First-principles data

We ran RPBE on rescaled r2SCAN geometries on an unsupported 0.7-nm-thick nanosheet with (10-10) faces, made of ruthenium (Ru) (No. 194) (6 atomic layers, both faces Ru-terminated and cut 0.78 Å above the next layer, with 8.7 H atoms/nm² adsorbed in an ordered layer on the top face, 300 K, current along [0001]) (remark: not checked against measurements; functionals differ widely on its moments) and found that its ballistic conductance per unit width G/W is 9.23 G₀/nm, its area-normalized ballistic conductance is 1.01 ×10¹⁵ S/m², its (G_bal/A)/(G_bal/A)_bulk is 0.610, its (σ/τ)/(σ/τ)_bulk at equal constant τ is 0.320, its majority-spin fraction of the ballistic conductance is 49 % and its ballistic conductance ratio G/G_clean (same crystallographic direction) is 0.756.
When the reaction O-H* + Ru(EtCp)2 → O-Ru(EtCp)* + EtCpH (Ru(EtCp)2 = bis(ethylcyclopentadienyl)ruthenium) at a full inhibitor layer of bis(dimethylamino)dimethylsilane (bound by SiMe2(NMe2)2 + H* → SiC4H12N* + C2H7N; 3.1 per nm²) on OH-terminated amorphous Ta2O5 (4.7 OH nm⁻²) (1.27 nm² cell, gas at 10 Pa) is calculated with transition-state theory on r2SCAN+rVV10 (remark: not checked against measurements; from a constrained structure, not a true saddle; one patch of a glass that a learned potential made; the final products' energy is unknown; the slab has a lower form; with estimated vibrations), the log10 of the site-normalized net reaction rate in s⁻¹ at 150 °C, with competing channels neglected is -70.6, the log10 of the site-normalized net reaction rate in s⁻¹ at 250 °C, with competing channels neglected is -57.5 and the log10 of the site-normalized net reaction rate in s⁻¹ at 350 °C, with competing channels neglected is -48.7.
When 2H-WS2 (P63/mmc) with Nb on 3.12% of the W sites (5.7×10²⁰ cm⁻³) (bulk layered crystal, periodic array of neutral dopants, at the undoped r2SCAN+rVV10 lattice, no spin-orbit coupling) is calculated with r2SCAN on r2SCAN+rVV10 geometries (remark: not checked against measurements), the computed host Eg without dopants is 1.149 eV.
When a Zn atom (bonded to 4 O at 1.91 to 2.01 Å) (the lower in coupling of 2 such) in amorphous indium-zinc oxide (1:5 In:Zn) (defect-free, quenched sample 2) is calculated with LAK on r2SCAN geometries (remark: such values missed their lab check; a learned potential made the glass), the ⁶⁷Zn C_Q is -20.1 MHz.
When tungsten disilicide (WSi2) (No. 139) (C11b structure, in biaxial tension in (100), equal strains in the plane, free along its normal) is calculated with DFT-PBEsol (remark: not checked against measurements; in r2SCAN an instability sets in before the peak), the theoretical strength σth under biaxial loading (first maximum of true stress vs. strain) is 31.1 GPa and the in-plane equibiaxial strain ΔL/L0 at the stress peak is 11.2 %.
When the reaction Si-C + H2 → Si-H + H-C of one molecule with one Si-C bond in amorphous hydrogenated silicon carbide (a-SiC:H) containing 42 at.% hydrogen (Si40C44H60 model) (at one 1.88 Å bond picked as typical, with the attacked Si bonded to 1 H and 3 C, and the leaving C to 2 H and 2 Si at angles of 108°, 111° and 112° to the bond) is calculated with transition-state theory on r2SCAN+rVV10 (remark: not checked against measurements; the glass is a bond-switching model; other bonds change too; may be several orders of magnitude too high; no tunnelling or back reaction), the decadic logarithm of the rate coefficient in s⁻¹ for a molecule in the site neighbouring the bond at 25 °C is -31.0 and the log10 of the rate in s⁻¹, normalized per bond, at the equilibrium gas loading for 1 bar and 25 °C is -40.7.
We ran r2SCAN+rVV10 on the reaction La(py)* + 3 F* → La vacancy + LaF3(py)(g) (py = pyridine) at a top La atom (originally bonded to 9 F) on (0001) facet of LaF3 (1.33 nm² cell) (remark: not checked against measurements) and found that its etch product desorption energy is 6.19 eV.
When an ordered monolayer of the phosphonic acid C12H11O3P (R-PO(OH)2 → RPO3H* + ½ H2, R = biphenyl-4-yl) on bare Mo(110) (3.58 molecules per nm², 1 per cell) is calculated with BEEF-vdW on rev-vdW-DF2 geometries (remark: this kind of calculation missed its lab check; such changes were mostly too negative), the overlayer-induced change in work function ΔW is -1.74 eV.
We ran LC-ωPBE-D3(BJ)/SMD//B3LYP-D4 on Si–N bond cleavage by H3PO4 together with H3O⁺ in the silicon nitride cluster model Si(NH2)3-NH2 in aqueous solution (3 further explicit waters, etchant at 1 mol/L, its parts already together, associative path) (remark: this method missed its lab check) and found that its ΔG(isolated reactants → TS3) at 25 °C with the Si-O bond forming in TS3 is -100.5 kJ/mol, its ΔG_IM4 relative to the sum of the isolated reactants (adduct, T = 25 °C) is -156.0 kJ/mol, its G_rel of the 5th intermediate (adduct, T = 25 °C, referenced to separated reactants) is -151.4 kJ/mol, its Gibbs free energy change ΔG from the free reactants to the 6th intermediate (adduct) at 25 °C is -208.9 kJ/mol, its relative free energy ΔG of the Si–N bond-breaking transition state TS5 at 25 °C (separated reactants taken as zero) is -138.9 kJ/mol and its product-complex free energy at 25 °C, referenced to the free reactants is -204.2 kJ/mol.
When a parallel WSe2 bilayer whose stacking order changes from AbA BcB to AbA CaC as one layer slides over the other (at +2% biaxial strain, sites lettered from the bottom, anions in capitals) is calculated with DFT (LDA) (remark: not checked against measurements), the a (fixed at the monolayer value for the given strain) is 3.317 Å, the electrostatic potential step change (top − bottom, in vacuum) is 154.1 mV, the magnitude of ΔP_2D/2 on switching (out-of-plane dipole per unit area) is 0.682 pC/m, the energy barrier for interlayer sliding is 20.49 meV per unit cell, the area-normalized sliding barrier is 2.150 meV Å⁻² and the theoretical shear strength for interlayer slip is 576 MPa.
We ran DFT-r2SCAN on an O atom (bonded to 1 In and 2 Ga; 3.04 Å from the defect) at an O vacancy (charge +2; the missing O was bonded to 1 In and 2 Ga; nearest metals Ga at 2.6 Å, In at 2.7 Å, Ga at 3.1 Å, Ga at 3.3 Å and Zn at 3.4 Å) in amorphous In-Ga-Zn-O (In:Ga:Zn = 1:4:1) (remark: such values missed their lab check; a learned potential made the glass; includes a lasting rearrangement of the glass) and found that its ¹⁷O quadrupole coupling C_Q (eQV_zz/h) is 3.40 MHz and its ηQ is 0.88.
We ran r2SCAN+rVV10//rev-vdW-DF2 on Mo(CO)3/t-MoSi2(112) (Si-terminated) (remark: the same calculation in rev-vdW-DF2 missed its lab check) and found that its E_f (vs. Mo(s), CH4(g), H2O(g), H2(g)) is 4.42 eV.